Calculated properties

| Formula | Symmetry | Method | Result |
|---|---|---|---|
| Rb2CuHgF6 | I4/mmm | r2SCAN | magnetic moment at the Cu site 0.75 μ_B |
| Ge1 La4 Ru1 | C2/c | r2SCAN | magnetic moment at the Ru site 0.04 μ_B |